| formula | case | theory | remark | result |
|---|---|---|---|---|
| ZrO2(-111) (monoclinic, hydroxylated, bridging OH at 4.5 nm⁻²) | F atom (bonded to C, and to Zr of the surface) of intact adsorbed octafluorocyclobutane, areal coverage of 0.75 per square nanometer | r2SCAN ΔSCF on r2SCAN+rVV10 geometries | not checked against measurements | F 1s core-level shift (CLS) from the line of F bound to C in gas-phase C4F8 -0.78 eV; ΔBE_initial(F 1s) vs. F bonded to C in C4F8(g) 0.71 eV; electronic relaxation part of the fluorine 1s XPS shift, referenced to F attached to C in C4F8 vapour -1.49 eV |
| α-cristobalite SiO2(101) with 2.4 OSiMe3 and 2.4 OH per nm² | F atom (bonded to Si of the surface; one of 2 alike) of reacted ClF3 (split into CH3Cl (with CH3 from the slab, with no bond to the surface), CH3F (with CH3 from the slab, with no bond to the surface) and 2 × F (on Si)), coverage 0.61 per nm² | r2SCAN ΔSCF on r2SCAN+rVV10 geometries | not checked against measurements; one of several forms of this termination; other products may be lower | F 1s core-level shift vs. the mean of the 3 F atoms bonded to Cl in gas-phase ClF3 -2.17 eV; initial-state part of the F 1s BE shift, referenced to F bonded to Cl in gaseous ClF3, mean over 3 such atoms -2.06 eV; screening-induced part of the F 1s core-level shift relative to the average of 3 F atoms bonded to Cl in free ClF3 molecules -0.11 eV |
| pristine Mo(110) | F atom (bonded to C, and to Mo of the surface; one of 2 alike) of intact adsorbed CF3, areal coverage of 0.89 per square nanometer | RPBE ΔSCF on r2SCAN+rVV10 geometries | not checked against measurements | BE(F 1s) + Φ(adsorbate-free surface) − BE(F 1s, F bonded to H in HF gas) -3.60 eV |
| pristine Co(0001) | F atom (in F5W; bonded to W, and to Co of the surface; F-W 1.95 Å, F-surface Co 2.14 Å; one of 2 alike) of the adsorbed product of the step WF6 → WF5* + F*, areal coverage of 1.19 per square nanometer | r2SCAN ΔSCF on r2SCAN+rVV10 geometries | not checked against measurements; the product may have lower forms | BE(F 1s) + Φ(adsorbate-free surface) − BE(F 1s, F bonded to W in WF6 gas) -4.05 eV; F 1s BE shift, initial-state part (adsorbate-free surface WF added, reference: F bonded to W in gas-phase WF6) -1.17 eV; F 1s BE shift due to final-state effects, referenced to F bound to W in WF6 vapor (WF of the adsorbate-free surface added to the BE) -2.88 eV |
| clean (100) facet of the cubic polymorph of TaN (distorted structure) | F atom (bonded to C; one of 6 alike) of intact adsorbed hexafluoroacetylacetone (enol), areal coverage of 0.65 per square nanometer | r2SCAN ΔSCF on r2SCAN+rVV10 geometries | not checked against measurements; the thin slab distorts; the surface is metastable, as it has a lower form; the slab is probably too thin, so it may be 0.4 eV off | core-level F 1s binding-energy shift (relative to F bonded to C in gaseous Hhfac, a mean over 6 such atoms, after adding the adsorbate-free surface's work function) -2.78 eV; initial-state part of the F 1s shift (relative to F bonded to C in gaseous Hhfac, a mean over 6 such atoms, after adding the adsorbate-free surface's work function) -0.95 eV; final-state (screening) part of the F 1s shift (relative to F bonded to C in gaseous Hhfac, a mean over 6 such atoms, after adding the adsorbate-free surface's work function) -1.83 eV |
| pristine AlN (10-10) facet | F atom (bonded to 2 Al of the surface) of reacted F2 (split into 2 × F (on Al)), areal coverage of 1.08 per square nanometer | PBEsol ΔSCF on r2SCAN+rVV10 geometries | not checked against measurements; other products may be lower | BE(F 1s) − BE(F 1s, F bonded to F in F2 gas) -5.22 eV |
| Si(100)-(2×1):F with F–Si–Si–F dimers | F atom (in C4F5; bonded to C; F-C 1.31 Å; one of 4 alike) of reacted hexafluorobutadiene (split into C4F5 (on Si) and F (on Si)), areal coverage of 0.85 per square nanometer | r2SCAN ΔSCF on r2SCAN+rVV10 geometries | not checked against measurements; other products may be lower | F 1s binding energy shift with respect to the F–C (1.31 Å) F of the free C4F6 molecule -0.86 eV; initial-state part of the F 1s shift (relative to F bonded to C in gaseous C4F6, F-C 1.31 Å) 0.37 eV; final-state (screening) part of the F 1s shift (relative to F bonded to C in gaseous C4F6, F-C 1.31 Å) -1.23 eV |
| fluorinated m-HfO2(001) with 7.6 bridging F/nm² | F atom (in F5Mo; bonded to Mo; F-Mo 1.85 Å) of reacted MoF6 (split into F5Mo (on Hf and O) and F (on Hf)), areal coverage of 0.95 per square nanometer | HSE06 ΔSCF on r2SCAN+rVV10 geometries | not checked against measurements; one of several forms of this termination; the surface is metastable, as it has a lower form; other products may be lower; less sure, as electrons probably drifted into a level that the hole pulls down | F 1s core-level shift (CLS) from the line of F bound to Mo in gas-phase MoF6 -2.16 eV |